Simulation summary

compound & case & method & remark & shortest Th-Ir distance from the solute [Å] & Bader charge of the Th solute [e] & Voronoi volume of the Th solute [Å³] \\
\hline
thorium impurity at the CSL Σ5 (210)[001] symmetric tilt boundary in fcc iridium & energetically preferred site, 0.83 nm² of boundary area per solute atom & r2SCAN & - & 2.93 & 1.86 & 18.7 \\
Th at the coherent interface of Ir(111) with Ru(0001) & most stable site, one solute atom per 0.77 nm², matched at 1:1 surface cells, rotated by 0°, Ru strained by 0.5% and 0.5% & r2SCAN & an idealized interface, with no sites tried inside the Ru & 2.79 & 1.67 & 15.7 \\